Calculated properties

WC predicts that a (1 1 1) slab of Ti3Ga (Pm-3m) (t_film = 11.5 Å) has a density of states within about 0.2 eV of the Fermi level of 1.445 states/eV per atom.
r2SCAN predicts that a (1 0 0) slab of ZrIrAs (Imm2) (t_film = 4.1 Å) has a density of states within about 0.2 eV of the Fermi level of 0.808 states/eV per atom.
r2SCAN+D3(BJ) gives the (110) surface of Mg8Bi (I4/mmm) (13.7 Å film) a density of states within about 0.2 eV of the Fermi level of 0.462 states/eV per atom.
PBEsol gives the (100) surface of Ag2Cu7 (C2/m) (20.8 Å film) a density of states within about 0.2 eV of the Fermi level of 0.288 states/eV per atom.